Simulation summary

At the PET-MAD-S 1.6 (machine-learned potential) level, MgBaTe$_2$ (R$\bar{3}$m, #166) (remark: without LO-TO splitting) shows an ω$_{max}$(Γ) of 207 cm⁻¹.

At the DFT-PBEsol level, BaSiN$_2$ (I$\bar{4}$2d, #122) (remark: without LO-TO splitting) shows an ω$_{max}$(Γ) of 966 cm⁻¹.

According to DFT (r2SCAN), CuAsS (P-3m1) (-1.6% biaxial strain in the (10-10) plane) (remark: without LO-TO splitting) has an ω$_{max}$(Γ) of 378 cm⁻¹.

According to DFT-PBEsol, SrMgSbH (P3m1) (remark: without LO-TO splitting) has an ω$_{max}$(Γ) of 910 cm⁻¹.

At the DFT (r2SCAN) level, BaTiF$_6$ (barium hexafluorotitanate) (R$\bar{3}$m, #166) (-1.2% strain applied along the [11$\bar{2}$0] axis) (remark: without LO-TO splitting) shows an ω$_{max}$(Γ) of 620 cm⁻¹.

At the rVV10 level, HfSSe (P-3m1) (remark: without LO-TO splitting) shows an ω$_{max}$(Γ) of 304 cm⁻¹.

At the DFT (LDA) level, zinc-blende cobalt mononitride (-3% strain applied along the [110] axis) (remark: without LO-TO splitting) shows an ω$_{max}$(Γ) of 677 cm⁻¹.

According to MACE-MPA-0 (machine-learned potential), TiGe (Cmcm, #63) (remark: without LO-TO splitting) has an ω$_{max}$(Γ) of 273 cm⁻¹.

At the DFT-PBEsol level, Pb$_3$S$_2$Se (I4/mmm, #139) (remark: without LO-TO splitting) shows an ω$_{max}$(Γ) of 185 cm⁻¹.

According to DFT-PBEsol, AlCu$_2$BSe$_4$ (I$\bar{4}$, #82) (remark: without LO-TO splitting) has an ω$_{max}$(Γ) of 548 cm⁻¹.

According to DFT (r2SCAN), Ba₂OBrI (C2/m) (remark: without LO-TO splitting) has an ω$_{max}$(Γ) of 406 cm⁻¹.

At the EAM (force field) level, MoPt2Ni (P4/mmm) (remark: without LO-TO splitting) shows an ω$_{max}$(Γ) of 217 cm⁻¹.

At the DFT (r2SCAN) level, Ga$_2$In$_3$P$_2$Sb$_3$ (C2, #5) ((010) in-plane biaxial strain of -0.8%) (remark: without LO-TO splitting) shows an ω$_{max}$(Γ) of 336 cm⁻¹.

At the PET-OMAD-S (machine-learned potential) level, GaHf$_2$Si$_3$ (R$\bar{3}$m, #166) (remark: without LO-TO splitting) shows an ω$_{max}$(Γ) of 378 cm⁻¹.

At the HSE03 level, YAgTe$_2$ (R3m, #160) (remark: without LO-TO splitting) shows an ω$_{max}$(Γ) of 212 cm⁻¹.

According to DFT (r2SCAN), Sc2In2GaN5 (R3m) (remark: without LO-TO splitting) has an ω$_{max}$(Γ) of 644 cm⁻¹.